Calculated properties

Within MS0, the (100) surface of Hf8Si (I4/mmm) (18.6 Å film) is found to have a work function of 3.6 eV.

The (110) surface of cubic In$_2$NiPd (Fm$\bar{3}$m) (film 6.8 angstroms in thickness) was studied in MACE-MPA-0 (machine-learned potential), where its surface energy equals 0.7 J/m2.

The (110) surface of PtPd5Ag4 (P4/mmm) (5.9 Å film) was studied in HSE06, where its computed band gap equals 0.0 eV.

A neutral Sc vacancy defect (VSc) (12-fold site) in orthorhombic CSc$_4$Se$_3$ (Cmmm) (32-atom supercell, referenced to the pure elements) was studied in SevenNet-l3i5 (machine-learned potential), where its formation energy equals 2.1 eV.

Within HSE06, the (11$\bar{2}$0) surface of trigonal Ag$_4$CuIn (P3m1) (film 5.9 angstroms in thickness) is found to have a computed band gap of 0.0 eV.

Within HSE06, a substitutional Al impurity at the Zn site (AlZn) (site 2 of 6) in rhombohedral MgO$_7$Zn$_6$ (R3m) (4.17% Al doping) is found to have a computed gap between filled and empty levels of 0.000 eV.

A substitutional Na impurity at the Nb site (NaNb) in cubic IrNb$_3$ (Pm$\bar{3}$n) (1 of 24 replaced) was studied in r2SCAN, where its density of states within about 0.4 eV of the Fermi level equals 0.644 states/eV per atom.

Within r2SCAN, Rb2PdBr2ClI (Amm2) is found to have an elastic Debye temperature of 131.6 K.

monoclinic AuLuPd$_3$ (Cm) was studied in PET-OMat-S (machine-learned potential), where its formation energy equals -0.7 eV/atom.

Au substituting for V in MgV2O4 (I41/amd) (1 in 8) was studied in r2SCAN, where its density of states within about 0.4 eV of the Fermi level equals 0.381 states/eV per atom, its spin polarisation near the Fermi level equals -4.70 %, its net spin moment of the cell equals 0.941 μB and its largest spin moment on one atom equals 1.593 μB.

Within r2SCAN50, NaCaLuH6 (P-6) is found to have a computed widest gap near the Fermi level of 6.916 eV and a computed gap between filled and empty levels of 6.916 eV.

Within r2SCAN+SOC, the (100) surface of tetragonal Ag$_2$Zr (I4/mmm) (film 8.8 angstroms in thickness) is found to have a density of states within about 0.2 eV of the Fermi level of 0.631 states/eV per atom.